chalcopyrite CdSnP2 (space group I-42d), Ti substituting for Sn, 1 in 8 by r²SCAN => calculated widest gap near the Fermi level 1.115 eV, calculated gap between filled and empty levels 1.115 eV [experiment: CdSnP2 (chalcopyrite, I-42d): band gap = 1.16 eV (300 K, direct, undoped)]